Compound, Case, Functional, Remark, "Apparent activation barrier, referenced to the gas-phase reactant [eV]"
the reaction N2H4* → NH2NH* + H* on Ru(0001) precovered with 0.6 cymene per nm², "1.59 nm² cell, cymene: p-cymene", RPBE//rev-vdW-DF2, any barrier to entering the layer is left out, 0.30
reaction MoCp(CO)2(NO)* → MoCp(CO)2* + NO* on Mo(110) precovered with 1.7 (Cp) per nm², surface cell area 1.75 nm², rev-vdW-DF2, "this method missed its lab check on clean surfaces' barriers; the barrier may be too high, as the path starts above the reactants' lowest state", -5.63
reaction Rh(cod)(Cp)* → Rh(cyclo[CCHCHCHCH])(cod)* + H* on Rh(111) precovered with 5.1 O per nm², "1.57 nm² cell, cod: 1,5-cyclooctadiene", optB88-vdW//rev-vdW-DF2, "the same calculation in rev-vdW-DF2 missed its lab check on clean surfaces' barriers; the barrier may be too high, as the path starts above the reactants' lowest state; any barrier to entering the layer is left out", -0.95